Calculated properties

Compound, Space group, Case, Theory, Remark, Result
Ni8PdAuSn2, P-1, -, PET-OMat-S (machine-learned potential), -, enthalpy of formation -0.08 eV/atom
Ti₅VPd₃, Fmm2, -, r2SCAN, -, density ρ 7.212 g/cm3; mean distance to the closest neighbouring atom 2.689 angstrom; a 4.350 angstrom; cell length b 13.06 angstrom; lattice parameter c 9.880 angstrom; mean interatomic distance between titanium and its 14 nearest neighbouring atoms 2.912 angstrom
Ti₂AgCu₃, P3m1, -, EAM (force field), without LO-TO splitting, highest phonon wavenumber at q = 0 (without LO–TO splitting) 272 cm^-1
Li₂PbGeCl₆, R3, -, PET-OMAD-S (machine-learned potential), -, elastic constant C44 8.10 GPa; Poisson's ratio (Hill) 0.312; longitudinal sound velocity vl (polycrystalline) 2.782 km/s; vt (polycrystal) 1.455 km/s; Debye temperature from elastic wave velocities 169.2 K
Zr₃TaSe₇Te, Cm, "neutral Zr self-interstitial (Zrᵢ), 36-atom cell, from the pure elements", HSE06+D3(BJ), doubtful: it includes the strain energy of another functional's geometry, E_form -2.51 eV
(001)-oriented Ca₂W₂N₅ surface, C2/m, 22.8 Å film, r2SCAN, -, surface formation energy 0.80 J/m2
Ti3SiO8, Pm, -, SCAN0, -, calculated widest DOS gap near the Fermi level EF 5.392 eV; calculated gap between the highest occupied and lowest unoccupied levels 5.392 eV
Na₂Li₂SrP₂, R-3m, -, PBEsol, -, lowest Γ-point phonon frequency excluding acoustic modes (imaginary reported as negative) 105.1 cm^-1